Calculations on O_i point defect near the interface of a-HfO2 on a-In2O3 (6.8 Å into the amorphous In2O3 from interface 1, bonded to 1 In + 2 O at charge +2, bonded to 4 In at charge -2) with r2SCAN (remark: one site in one model; a metastable level in HSE06; the glass itself may hold the carrier; the defect moves or rebonds away from this site; the same calculation in HSE06 missed its lab check) yield an E_t − E_v (+1/0), a-In2O3 of 0.47 eV.